First-principles data

crystal, space group, case, functional, theoretical E_gap [eV]
FeNiB2, Pmn21, -, revPBE, 0.00
GaIn2ScO6, R3, -, DFT-r2SCAN, 2.75
thortveitite-type In2Si2O7, -, "(110) surface, t_film = 10.5 Å", HSE06@PBE, 3.92
AlCuNi, Imm2, "(010) surface, t_film = 8.3 Å", AM05, 0.00